pyrochlore Pb2Ta2O7 (Fd-3m) by the study of doping limits (r2SCAN, against HSE06's band edges) -> E_CBM − E_pin for n-type doping 1.20 eV, p-type Fermi-level pinning energy above the valence-band maximum 2.31 eV
Ta3ScN4 (Pm-3m) by r2SCAN -> formation energy per atom -1.3 eV/atom
BaNdInO4 (P21/c) by r2SCAN -> elongation of the crystal's equilibrium form 1, flatness of the equilibrium crystal shape 1.04, relative area of the most exposed facet family in the Wulff construction 27 %, ⟨γ⟩_Wulff 1.04 J/m^2, formation energy E_f of 5 nm NPs -2.666 eV/atom, ECS sphericity 0.93
InTe2 (P-3m1) by r2SCAN -> theoretical density 6.68 g/cc, E_compound − E_competing phases 154 meV/atom, atomization energy per atom 2.54 eV/atom, total DOS at the Fermi energy 0.56 per eV per atom